crystal  space group  system  functional  remark  result
NbNiPt  Pma2  -  HSE06  -  density of states within about 0.4 eV of the Fermi energy 0.582 states/eV per atom; spin polarisation near the Fermi level 12.00 %; largest local magnetic moment (spin contribution) 0.870 Bohr magnetons
Cu6Fe2SnS8  P-4m2  +3% biaxial strain in the (001) plane, other dimensions held  PBEsol  not the ground state  density of states within about 0.4 eV of the Fermi energy 0.462 states/eV per atom; spin polarisation near the Fermi level 26.93 %; largest local magnetic moment (spin contribution) 2.257 Bohr magnetons; energy relative to the unstrained structure 16.42 meV atom⁻¹; direction-averaged in-plane stress σ<sub>ip</sub> (positive for tension) 4.867 GPa
CuAgCo<sub>2</sub>  R-3m  UUDD spin arrangement  PBEsol  -  density of states within about 0.4 eV of the Fermi energy 1.470 states/eV per atom; largest local magnetic moment (spin contribution) 1.372 Bohr magnetons
Ti4S2Se5Te  P3m1  -  rev-vdW-DF2  -  density of states within about 0.4 eV of the Fermi energy 0.428 states/eV per atom
V2PdPtGe2  Pmc21  -  PBEsol  not the ground state  density of states within about 0.4 eV of the Fermi energy 0.803 states/eV per atom; spin polarisation near the Fermi level 34.33 %; largest local magnetic moment (spin contribution) 0.955 Bohr magnetons
TiTa<sub>2</sub>Si<sub>3</sub>C<sub>6</sub>  P3m1  (11-20)-plane biaxial strain: +1%  HSE06  doubtful: the average over energy may be far from the value at the Fermi level itself, and can even change the other way  density of states within about 0.4 eV of the Fermi energy 0.251 states/eV per atom
GaRu<sub>2</sub>V  P4<sub>2</sub>/mmc  -  vdW-DF-cx  doubtful  density of states within about 0.4 eV of the Fermi energy 0.467 states/eV per atom
FeCaSrGeO<sub>6</sub>  P4<sub>2</sub>/mmc  -  TM  -  density of states within about 0.4 eV of the Fermi energy 0.201 states/eV per atom; spin polarisation near the Fermi level -5.82 %; largest local magnetic moment (spin contribution) 3.218 Bohr magnetons
Li<sub>4</sub>Sc<sub>3</sub>Si<sub>4</sub>  Immm  -  PBEsol  -  density of states within about 0.4 eV of the Fermi energy 0.269 states/eV per atom
niobium(IV) selenide (NbSe<sub>2</sub>)  Pa-3  -  GFN1-xTB (tight binding)  -  density of states within about 0.4 eV of the Fermi energy 2.273 states/eV per atom; arithmetic mean of the Voigt and Reuss shear moduli 23.31 GPa; modulus of elasticity (Hill average) 62.37 GPa; energy difference ΔE with respect to the trigonal prismatic 2H phase 9.20 meV atom⁻¹; ν (Hill average) 0.338; polycrystalline P-wave velocity 3.647 km s⁻¹
HfZrSe2Te2  P-3m1  -  r2SCAN+rVV10  -  density of states within about 0.4 eV of the Fermi energy 0.169 states/eV per atom
Pt<sub>12</sub>MnTi<sub>3</sub>  Im-3m  in the unit cell of MnCr<sub>3</sub>Pt<sub>12</sub>  r²SCAN  -  density of states within about 0.4 eV of the Fermi energy 0.457 states/eV per atom; spin polarisation near the Fermi level 6.43 %; arithmetic mean of the Voigt and Reuss shear moduli 117.1 GPa; modulus of elasticity (Hill average) 306.9 GPa; C11 378.6 GPa; C12 214.7 GPa
Cu<sub>4</sub>MgCaO<sub>6</sub>  Pmm2  -  PBEsol  -  density of states within about 0.4 eV of the Fermi energy 0.329 states/eV per atom
TiTaSi<sub>4</sub>  P2/c  (100)-plane biaxial strain: -1.5%  PBEsol  -  density of states within about 0.4 eV of the Fermi energy 0.274 states/eV per atom; energy relative to the unstrained structure 7.808 meV atom⁻¹; direction-averaged in-plane stress σ<sub>ip</sub> (positive for tension) -6.154 GPa
CoAg3Au3In5  P3m1  -  r²SCAN  doubtful: the run may have ended in a false, metastable or unconverged electronic or spin state  density of states within about 0.4 eV of the Fermi energy 0.459 states/eV per atom; spin polarisation near the Fermi level -22.56 %; largest local magnetic moment (spin contribution) 2.141 Bohr magnetons
Al<sub>3</sub>La<sub>4</sub>  R-3  -  r2SCAN+SOC  -  density of states within about 0.4 eV of the Fermi energy 0.915 states/eV per atom